Calculated properties

A neutral Sr vacancy in Sr₂TiTaO₆ (P4/mmm) (30-atom cell, chemical potentials of the pure elements) was studied in PET-OMAD-S (machine-learned potential), where its formation energy equals 2.68 eV.